DFT results

AsCsS4Sb (space group P-1); r²SCAN+rVV10; lowest optical vibration at Γ: 40 cm⁻¹; highest vibration at Γ, with the longitudinal shift: 465 cm⁻¹; mean frequency of the polar vibrations: 78 cm⁻¹
AsOYZn (space group P4/nmm); r2SCAN; net moment: 0.00 μB/atom
As4S10 (space group R3c); HSE06, on the structure from r²SCAN; electronic permittivity in HSE06: 3.79
Co7N2Zn(100) surface (space group Fm-3m); r2SCAN; surface energy: 1.80 J/m2
GeIn2N4Zn (space group Pc); r2SCAN; volume: 13.3 Å³/atom
ScInTe3 (space group Pnma); a fit to the RPA's screening (on r²SCAN's bands); inverse range of the screening: 1.16 Å⁻¹
Cs3AlO3 (space group P21/c); r²SCAN+rVV10; lattice thermal conductivity in its best direction at 300 K by the Boltzmann equation in r2SCAN: 0.69 W/(m K); rise in the lattice thermal conductivity in r2SCAN with dispersion forces at 300 K with one isotope of each element: 0.1 %
Sm3AuO6 (space group P-1); r2SCAN; energy of formation: -2.92 eV/atom